Simulation summary

formula; space group; case; method; remark; result
CoCu4I5; P1; (0 1 -1) surface; r²SCAN; on (01−1), next to Co and Cu; adsorption energy ΔE_ads of H2 dissociated into neighboring fragments, calculated with r2SCAN 0.99 eV
La2OS; R-3m; -; r²SCAN; -; "calculated density 6.42 g/cm³; decomposition energy (negative if stable) 83 meV per atom; cohesive energy E_c 6.10 eV/atom; DOS at the Fermi level 0.27 per eV per atom"
Ba7CoV6O21Cl4; Cmcm; -; r2SCAN+U; -; volume 16.9 Å³/atom
CuGaNi2Zn2; P4/mmm; -; r²SCAN; -; formation energy -0.25 eV/atom